the reaction NH2* → NH* + H* on Mo(321) precovered with 14.4 NH per nm² (supercell area of 1.11 nm²) was studied in harmonic transition-state theory on r²SCAN+rVV10//rev-vdW-DF2 (remark: the same calculation in rev-vdW-DF2 missed its lab check on clean surfaces' barriers; the barrier may be too high, as the path starts above the reactants' lowest state; the layer rearranges into a higher form than its reference, and a lower one may exist; the search may have missed a lower arrangement of the layer), where its lg(k_fwd/s⁻¹) at 200 °C equals -4.7, its lg(k_fwd/s⁻¹) at 300 °C equals -1.6, its lg(k_fwd/s⁻¹) at 400 °C equals 0.6 and its 300 °C reverse rate constant per site at unit coverages, log10(k/s⁻¹) equals -1.7.
the reaction CH3OH* → CH2OH* + H* on Rh(111) precovered with 2.5 Me-amd per nm² (1.57 nm² cell, Me-amd: N,N'-dimethylacetamidinate) was studied in harmonic transition-state theory on RPBE//rev-vdW-DF2, where its lg(k_fwd/s⁻¹) at 200 °C equals 0.7, its lg(k_fwd/s⁻¹) at 300 °C equals 2.7, its lg(k_fwd/s⁻¹) at 400 °C equals 4.0 and its 300 °C reverse rate constant per site at unit coverages, log10(k/s⁻¹) equals 8.0.
the reaction Ni(CH2CHCH2)(Cp)* + H* → Ni(CH2CHCH2)* + CpH* on Ni-terminated δ-Ni2Si(100) (axes b < a < c) precovered with 7.6 H per nm² (supercell area of 1.05 nm²) was studied in harmonic transition-state theory on optB88-vdW//rev-vdW-DF2 (remark: the same calculation in rev-vdW-DF2 missed its lab check on clean surfaces' barriers; the layer rearranges into a higher form than its reference, and a lower one may exist; an adsorbate's ring lies on the surface, and has nearly left its metal; the barrier may be too low, as DFT didn't follow the whole path; DFT didn't follow the whole path; may be too fast, as any rise to the separated fragments isn't counted), where its base-10 logarithm of the per-site forward rate constant in s⁻¹ at 200 °C and unit coverages equals 7.1, its base-10 logarithm of the per-site forward rate constant in s⁻¹ at 300 °C and unit coverages equals 8.1 and its base-10 logarithm of the per-site forward rate constant in s⁻¹ at 400 °C and unit coverages equals 8.8.
Within harmonic transition-state theory on r²SCAN+rVV10//rev-vdW-DF2, F–P bond scission of PF* to F* + P* over the Al/Ru termination of RuAl(110) (remark: the same calculation in rev-vdW-DF2 missed its lab check on barriers; the slab's lower magnetic state isn't used) is found to have a lg(k_fwd/s⁻¹) at 200 °C of 11.2, a lg(k_fwd/s⁻¹) at 300 °C of 11.4, a lg(k_fwd/s⁻¹) at 400 °C of 11.5 and a 300 °C reverse rate constant per site at unit coverages, log10(k/s⁻¹) of 6.3.
the elementary step SiBr2Cl* + * → SiBrCl* + Br* on Mo5Si3(110) with Si termination was studied in harmonic transition-state theory on optB88-vdW//rev-vdW-DF2 (remark: the same calculation in rev-vdW-DF2 missed its lab check on barriers; the saddle has no imaginary mode on a rigid slab; the saddle is mainly another motion than the bond's breaking), where its lg(k_fwd/s⁻¹) at 200 °C equals 10.6, its lg(k_fwd/s⁻¹) at 300 °C equals 10.9, its lg(k_fwd/s⁻¹) at 400 °C equals 11.2 and its 300 °C reverse rate constant per site at unit coverages, log10(k/s⁻¹) equals 1.8.
Within harmonic transition-state theory on rev-vdW-DF2, SiH3CH3* dissociation to SiH2CH3* + H* on the (111) face of Si-terminated NiSi2 carrying 5.2 CH3 per nm² (supercell area of 1.15 nm²) (remark: this method missed its lab check on clean surfaces' barriers) is found to have a lg(k_fwd/s⁻¹) at 200 °C of 2.8, a lg(k_fwd/s⁻¹) at 300 °C of 4.3, a lg(k_fwd/s⁻¹) at 400 °C of 5.4, a 300 °C reverse rate constant per site at unit coverages, log10(k/s⁻¹) of 1.9 and a log10 of the unblocked reaction probability per gas-surface encounter at 300 °C (no blocking by the layer) of -8.5.
Within harmonic transition-state theory on optB88-vdW//rev-vdW-DF2, the reaction Ni(tmeda)Cl2* + AlH(CH3)2* → Ni(tmeda)Cl* + AlH(CH3)2Cl* on Al-terminated NiAl(100) (tmeda: tetramethylethylenediamine) (remark: the same calculation in rev-vdW-DF2 missed its lab check on barriers; the barrier may be far too high, as the path may not begin at the reactant's lowest pose; only an estimate, as no saddle converged) is found to have a base-10 logarithm of the per-site forward rate constant in s⁻¹ at 200 °C and unit coverages of 8.9, a base-10 logarithm of the per-site forward rate constant in s⁻¹ at 300 °C and unit coverages of 9.4 and a base-10 logarithm of the per-site forward rate constant in s⁻¹ at 400 °C and unit coverages of 9.8.
Within harmonic transition-state theory on rev-vdW-DF2, cyclo[C(CH2CH3)CH2CH2CH2CH2](ads) → cyclo[C(CH2CH3)CH2CH2CH2CH](ads) + H(ads) over Al-terminated Ni2Al3 (10-11) (remark: this method missed its lab check on barriers) is found to have a lg(k_fwd/s⁻¹) at 200 °C of 3.2, a lg(k_fwd/s⁻¹) at 300 °C of 5.0, a lg(k_fwd/s⁻¹) at 400 °C of 6.3 and a 300 °C reverse rate constant per site at unit coverages, log10(k/s⁻¹) of 0.7.
the reaction CHCCHCC* → CHCC* + CHC* on Al/Co-terminated CoAl(110) precovered with 6.6 O per nm² (supercell area of 0.91 nm²) was studied in harmonic transition-state theory on optB88-vdW//rev-vdW-DF2 (remark: the same calculation in rev-vdW-DF2 missed its lab check on clean surfaces' barriers; the layer rearranges into a higher form than its reference, and a lower one may exist; the barrier may be far too high, as the top wasn't joined to the reactant; no saddle, as the path falls straight to the products), where its lg(k_fwd/s⁻¹) at 200 °C equals 0.4, its lg(k_fwd/s⁻¹) at 300 °C equals 2.8, its lg(k_fwd/s⁻¹) at 400 °C equals 4.5 and its 300 °C reverse rate constant per site at unit coverages, log10(k/s⁻¹) equals -1.6.
the reaction Ti(N(CH3)2)4* → Ti(N(CH3)2)3* + N(CH3)2* on Si-terminated C54-TiSi2(111) precovered with 7.7 CH3 per nm² (supercell area of 1.82 nm²) was studied in harmonic transition-state theory on optB88-vdW//rev-vdW-DF2 (remark: the same calculation in rev-vdW-DF2 missed its lab check on clean surfaces' barriers; the surface itself rearranges; the barrier may be too high, as the path starts above the reactants' lowest state; the layer rearranges into a higher form than its reference, and a lower one may exist; may be too fast, as any rise to the separated fragments isn't counted), where its lg(k_fwd/s⁻¹) at 200 °C equals -14.5, its lg(k_fwd/s⁻¹) at 300 °C equals -10.3 and its lg(k_fwd/s⁻¹) at 400 °C equals -7.3.
the reaction AlI3* → AlI2* + I* on Al-terminated θ-CuAl2(001) precovered with 2.2 acac per nm² (1.83 nm² cell, acac: acetylacetonate) was studied in harmonic transition-state theory on optB88-vdW//rev-vdW-DF2 (remark: the same calculation in rev-vdW-DF2 missed its lab check on clean surfaces' barriers; the layer rearranges into a higher form than its reference, and a lower one may exist; the layer has a lower arrangement that the search missed; the surface itself rearranges; may be too fast, as any rise to the separated fragments isn't counted), where its lg(k_fwd/s⁻¹) at 200 °C equals 10.7, its lg(k_fwd/s⁻¹) at 300 °C equals 11.1 and its lg(k_fwd/s⁻¹) at 400 °C equals 11.4.
Within harmonic transition-state theory on rev-vdW-DF2, the reaction HfCp(NH)Cl2* → HfCp(NH)Cl* + Cl* on Hf/N-terminated HfN(100) (remark: this method missed its lab check on barriers) is found to have a lg(k_fwd/s⁻¹) at 200 °C of 11.6, a lg(k_fwd/s⁻¹) at 300 °C of 11.7, a lg(k_fwd/s⁻¹) at 400 °C of 11.8 and a 300 °C reverse rate constant per site at unit coverages, log10(k/s⁻¹) of 9.1.
TiF4* dissociation to TiF3* + F* on the (110) face of Al-terminated Al3Ti carrying 5.7 C2H5 per nm² (supercell area of 1.4 nm²) was studied in harmonic transition-state theory on rev-vdW-DF2 (remark: this method missed its lab check on clean surfaces' barriers; the surface itself rearranges; the layer rearranges into a higher form than its reference, and a lower one may exist; an adsorbed state may be short-lived; the barrier may be too high, as the path starts above the reactants' lowest state; the saddle has no imaginary mode on a rigid slab; may be too fast, as any rise to the separated fragments isn't counted), where its lg(k_fwd/s⁻¹) at 200 °C equals 5.4, its lg(k_fwd/s⁻¹) at 300 °C equals 6.7 and its lg(k_fwd/s⁻¹) at 400 °C equals 7.5.
the reaction Zn(C2H5)2* → Zn(C2H5)* + C2H5* on Ir(111) precovered with 1.9 hfac per nm² (1.61 nm² cell, hfac: hexafluoroacetylacetonate) was studied in harmonic transition-state theory on optB88-vdW//rev-vdW-DF2 (remark: the same calculation in rev-vdW-DF2 missed its lab check on clean surfaces' barriers; may be too fast, as any rise to the separated fragments isn't counted; further bonds break past the saddle), where its lg(k_fwd/s⁻¹) at 200 °C equals 12.3, its lg(k_fwd/s⁻¹) at 300 °C equals 12.3, its lg(k_fwd/s⁻¹) at 400 °C equals 12.3 and its log10 of the unblocked reaction probability per gas-surface encounter at 300 °C (no blocking by the layer) equals 0.0.
the reaction SiH2I2* → SiH2I* + I* on Ni/Si-terminated NiSi(111) precovered with 1.9 dmap per nm² (1.54 nm² cell, dmap: 1-dimethylamino-2-propoxide) was studied in harmonic transition-state theory on optB88-vdW//rev-vdW-DF2 (remark: the same calculation in rev-vdW-DF2 missed its lab check on clean surfaces' barriers; the layer has a lower arrangement that the search missed), where its lg(k_fwd/s⁻¹) at 200 °C equals 10.1, its lg(k_fwd/s⁻¹) at 300 °C equals 10.5, its lg(k_fwd/s⁻¹) at 400 °C equals 10.8, its 300 °C reverse rate constant per site at unit coverages, log10(k/s⁻¹) equals -3.0 and its log10 of the unblocked reaction probability per gas-surface encounter at 300 °C (no blocking by the layer) equals 0.0.
the reaction Co(CH2CHCH2)(CO)3* → Co(CH2CHCH)(CO)3* + H* on Co/Si-terminated CoSi(100) precovered with 2.6 N(CH3)2 per nm² (1.56 nm² cell) was studied in harmonic transition-state theory on rev-vdW-DF2 (remark: this method missed its lab check on clean surfaces' barriers; an adsorbed state may be short-lived; may be too fast, as any rise to the separated fragments isn't counted), where its lg(k_fwd/s⁻¹) at 200 °C equals 11.0, its lg(k_fwd/s⁻¹) at 300 °C equals 11.4 and its lg(k_fwd/s⁻¹) at 400 °C equals 11.7.
SiHCl3* dissociation into SiHCl2* and Cl* on Si-terminated NbSi2(10-12) with 11.7 preadsorbed F atoms per nm² (supercell area of 1.53 nm²) was studied in harmonic transition-state theory on r²SCAN+rVV10//rev-vdW-DF2 (remark: the same calculation in rev-vdW-DF2 missed its lab check on clean surfaces' barriers; the surface itself rearranges; the layer rearranges into a lower form than its reference; the layer has a lower arrangement that the search missed; the barrier may be too high, as the path starts above the reactants' lowest state; counts from the reactant's rearranged layer; the top may be too high, as its layer is in a higher form than the reactant's; may include a further rebuilding of the surface), where its lg(k_fwd/s⁻¹) at 200 °C equals -6.0, its lg(k_fwd/s⁻¹) at 300 °C equals -2.9 and its lg(k_fwd/s⁻¹) at 400 °C equals -0.7.
Within harmonic transition-state theory on rev-vdW-DF2, the reaction C2H2* → CHC* + H* on Sc/Si-terminated ScSi(010) (axes c < a < b) (remark: this method missed its lab check on barriers) is found to have a lg(k_fwd/s⁻¹) at 200 °C of 5.2, a lg(k_fwd/s⁻¹) at 300 °C of 6.7, a lg(k_fwd/s⁻¹) at 400 °C of 7.8, a 300 °C reverse rate constant per site at unit coverages, log10(k/s⁻¹) of 6.2 and a log10 γ at 300 °C, γ = reaction probability per gas-surface collision of 0.0.
Within harmonic transition-state theory on r²SCAN+rVV10//rev-vdW-DF2, the reaction Al(C2H5)3* → Al(C2H5)2* + C2H5* on Al-terminated γ-TiAl(110) precovered with 17.5 Al per nm² (supercell area of 1.37 nm²) (remark: the same calculation in rev-vdW-DF2 missed its lab check on clean surfaces' barriers; no saddle was found on the path; the slab's lower magnetic state isn't used; may be too fast, as any rise to the separated fragments isn't counted) is found to have a lg(k_fwd/s⁻¹) at 200 °C of 12.0, a lg(k_fwd/s⁻¹) at 300 °C of 12.2, a lg(k_fwd/s⁻¹) at 400 °C of 12.4 and a log10 γ at 300 °C, γ = reaction probability per gas-surface collision of 0.0.
Within harmonic transition-state theory on rev-vdW-DF2, the reaction SiH3CH3* → CH3* + SiH3* on Si-terminated tetragonal MoSi2(112) precovered with 16.9 F per nm² (1.24 nm² cell) (remark: this method missed its lab check on clean surfaces' barriers; the surface itself rearranges; the layer has a lower arrangement that the search missed; the layer rearranges into a higher form than its reference, and a lower one may exist; may include a further rebuilding of the surface) is found to have a lg(k_fwd/s⁻¹) at 200 °C of -26.9, a lg(k_fwd/s⁻¹) at 300 °C of -20.4 and a lg(k_fwd/s⁻¹) at 400 °C of -15.8.
the reaction Al(C2H5)Br2* → AlBr2* + C2H5* on Al-terminated D023-ZrAl3(110) was studied in harmonic transition-state theory on optB88-vdW//rev-vdW-DF2 (remark: the same calculation in rev-vdW-DF2 missed its lab check on barriers; the saddle is mainly another motion than the bond's breaking), where its lg(k_fwd/s⁻¹) at 200 °C equals 8.6, its lg(k_fwd/s⁻¹) at 300 °C equals 9.2, its lg(k_fwd/s⁻¹) at 400 °C equals 9.7, its 300 °C reverse rate constant per site at unit coverages, log10(k/s⁻¹) equals 10.7 and its log10 γ at 300 °C, γ = reaction probability per gas-surface collision equals 0.0.
Within harmonic transition-state theory on rev-vdW-DF2, the reaction N2H4* → NH2NH* + H* on Ru(0001) precovered with 1.3 hfac per nm² (1.59 nm² cell, hfac: hexafluoroacetylacetonate) (remark: this method missed its lab check on clean surfaces' barriers) is found to have a lg(k_fwd/s⁻¹) at 200 °C of 3.1, a lg(k_fwd/s⁻¹) at 300 °C of 5.0, a lg(k_fwd/s⁻¹) at 400 °C of 6.3 and a 300 °C reverse rate constant per site at unit coverages, log10(k/s⁻¹) of 0.1.
SiCl4* ⟶ SiCl3* + Cl* on a 10.1 nm⁻² Pt-precovered, Si-terminated PtSi(011) surface (b < a < c) (supercell area of 1.58 nm²) was studied in harmonic transition-state theory on r²SCAN+rVV10//rev-vdW-DF2 (remark: the same calculation in rev-vdW-DF2 missed its lab check on clean surfaces' barriers), where its lg(k_fwd/s⁻¹) at 200 °C equals 9.9, its lg(k_fwd/s⁻¹) at 300 °C equals 10.3, its lg(k_fwd/s⁻¹) at 400 °C equals 10.6 and its log10 γ at 300 °C, γ = reaction probability per gas-surface collision equals 0.0.
Within harmonic transition-state theory on r²SCAN+rVV10//rev-vdW-DF2, the reaction CH2C(O)CHCO* → CH2C(CH)O* + CO* on Pt(111) (remark: the same calculation in rev-vdW-DF2 missed its lab check on barriers) is found to have a lg(k_fwd/s⁻¹) at 200 °C of 3.7, a lg(k_fwd/s⁻¹) at 300 °C of 5.6, a lg(k_fwd/s⁻¹) at 400 °C of 6.9 and a 300 °C reverse rate constant per site at unit coverages, log10(k/s⁻¹) of 0.1.
Within harmonic transition-state theory on rev-vdW-DF2, WOF4* → WOF3* + F* on the Si-terminated tetragonal WSi2(112) surface with 4.8 CH3/nm² preadsorbed (supercell area of 1.24 nm²) (remark: this method missed its lab check on clean surfaces' barriers; the layer rearranges into a higher form than its reference, and a lower one may exist; may be too fast, as any rise to the separated fragments isn't counted) is found to have a lg(k_fwd/s⁻¹) at 200 °C of -1.6, a lg(k_fwd/s⁻¹) at 300 °C of 0.8, a lg(k_fwd/s⁻¹) at 400 °C of 2.4 and a log10 of the unblocked reaction probability per gas-surface encounter at 300 °C (no blocking by the layer) of -12.3.
Within harmonic transition-state theory on rev-vdW-DF2, Si2H6* + F* → SiH3SiH2* + HF* on the Si-terminated HfSi(210) surface (b < c < a) (remark: this method missed its lab check on barriers; an adsorbate has partly split; only an estimate, as no saddle converged) is found to have a base-10 logarithm of the per-site forward rate constant in s⁻¹ at 200 °C and unit coverages of -2.9, a base-10 logarithm of the per-site forward rate constant in s⁻¹ at 300 °C and unit coverages of -0.1, a base-10 logarithm of the per-site forward rate constant in s⁻¹ at 400 °C and unit coverages of 1.8 and a 300 °C reverse rate constant per site at unit coverages, log10(k/s⁻¹) of 9.8.
Within harmonic transition-state theory on optB88-vdW//rev-vdW-DF2, the reaction CH2NH* → CH2N* + H* on Si/Ti-terminated Ti5Si3(0001) (remark: the same calculation in rev-vdW-DF2 missed its lab check on barriers; the program warned about an electronic state) is found to have a lg(k_fwd/s⁻¹) at 200 °C of 8.9, a lg(k_fwd/s⁻¹) at 300 °C of 9.7, a lg(k_fwd/s⁻¹) at 400 °C of 10.3, a 300 °C reverse rate constant per site at unit coverages, log10(k/s⁻¹) of -5.7 and a log10 γ at 300 °C, γ = reaction probability per gas-surface collision of 0.0.
the reaction Mo(CH3NCH2)(N(CH3)2)* → Mo(N(CH3)2)* + CH3NCH2* on Si-terminated Mo3Si(110) precovered with 14.8 Si per nm² (1.35 nm² cell) was studied in harmonic transition-state theory on optB88-vdW//rev-vdW-DF2 (remark: the same calculation in rev-vdW-DF2 missed its lab check on clean surfaces' barriers; the surface itself rearranges; the layer has a lower arrangement that the search missed; the saddle has no imaginary mode on a rigid slab), where its lg(k_fwd/s⁻¹) at 200 °C equals 6.7, its lg(k_fwd/s⁻¹) at 300 °C equals 7.8, its lg(k_fwd/s⁻¹) at 400 °C equals 8.6 and its 300 °C reverse rate constant per site at unit coverages, log10(k/s⁻¹) equals -1.7.